Crystal & Symmetry & Method & Aggregate compressional wave velocity V$_{P}$ [km s⁻¹] & Aggregate shear-wave velocity V$_{S}$ [km s⁻¹] & Elastic-constant Debye temperature T$_{D}$ [K] \\
\hline
monoclinic Hf$_{4}$Ti$_{2}$PdSb & Pm & GGA-PBEsol & 4.259 & 2.262 & 282.9 \\